First-principles data

N2H4* → NH2NH* + H* on Ru(0001) with 3.1 Me-amd per nm², 1.59 nm² cell, Me-amd: N,N'-dimethylacetamidinate | harmonic transition-state theory on optB88-vdW//rev-vdW-DF2 (remark: the same calculation in rev-vdW-DF2 missed its lab check on clean surfaces' barriers; any barrier to entering the layer is left out) | log10 of the reaction probability per collision from the gas (300 °C, if the layer doesn't block it) -4.0
CH3OH(ads) → CH3O(ads) + H(ads) on Mo(321) at a PhEt precoverage of 1.2 nm⁻², 1.67 nm² cell, PhEt: ethylbenzene | harmonic transition-state theory on optB88-vdW//rev-vdW-DF2 (remark: the same calculation in rev-vdW-DF2 missed its lab check on clean surfaces' barriers; any barrier to entering the layer is left out) | log10 of the reaction probability per collision from the gas (300 °C, if the layer doesn't block it) 0.0